First-principles data

dititanium carbide (Fd-3m), La substituting for Ti (La_Ti), substitution level 1/32 by r2SCAN-L (remark: doubtful: it includes the strain energy of another functional's geometry) → substitutional energy 2.87 eV
M-type LuTaO4 (C2/c), Hf substituting for Lu, 1 in 4 by r2SCAN+D3(BJ) → substitutional energy 2.09 eV
L12 TaCo3 (Pm-3m), Mo substituting for Co, 1 in 24 by r2SCAN → substitutional energy 1.18 eV
RhAuSn2 (P-3m1), Fe substituting for Rh, 1 in 9 by r2SCAN+rVV10 → substitutional energy 1.47 eV
Cu2 S3 Si1 (Cmc21), Sb substituting for Cu (Sb_Cu), substitution level 1/12 by HSE06 → substitutional energy 3.19 eV
Zr5ZnSb3 (zirconium zinc antimonide) (P63/mcm), Li substituting for Zn (Li_Zn), substitution level 1/4 by r2SCAN → substitutional energy 1.14 eV
Al2 Ga3 P3 Sb2 (Cm), S substituting for P (S_P) (site 2 of 2), substitution level 1/9 by PBEsol+D3(BJ) (remark: doubtful: it includes the strain energy of another functional's geometry) → substitutional energy -0.19 eV
rhombohedral potassium niobate (R3m), Pb substituting for K (Pb_K), substitution level 1/7 by PET-MAD-S 1.6 (machine-learned potential) → substitutional energy 2.19 eV
intermetallic PtPd2Al (Fmmm), Pb substituting for Al (Pb_Al), substitution level 1/8 by PET-OMat-S (machine-learned potential) → substitutional energy 2.26 eV
B2 P1 Sb1 (R3m), As substituting for P (As_P) (site 2 of 2), substitution level 1/18 by vdW-DF-cx (remark: doubtful: it includes the strain energy of another functional's geometry) → substitutional energy 0.45 eV
stibnite (antimony trisulfide), Ir substituting for Sb (Ir_Sb) (3-fold site), substitution level 1/24 by mBEEF (remark: doubtful: it includes the strain energy of another functional's geometry) → substitutional energy 1.10 eV
BaHf3N4 (barium hafnium nitride) (P63/mmc), Ti substituting for Hf (Ti_Hf) (site 2 of 2), substitution level 1/18 by PBEsol → substitutional energy 0.59 eV
TiCu3Zn4 (P4/mmm), Mn substituting for Cu (site 2 of 3), 1 in 12 by BEEF-vdW (remark: doubtful: it includes the strain energy of another functional's geometry) → substitutional energy 0.02 eV
MoSi2C3 (P63mc), P substituting for C (next to 3 Mo and 1 Si), 1 in 24 by r2SCAN → substitutional energy -0.26 eV
A15 V3Ir, Zr substituting for vanadium (Zr_V), substitution level 1/24 by LDA (remark: doubtful: it includes the strain energy of another functional's geometry) → substitutional energy 0.73 eV
Ag3PSe4 (Pmn21), Be substituting for P, 1 in 4 by MACE-MPA-0 (machine-learned potential) → substitutional energy -0.19 eV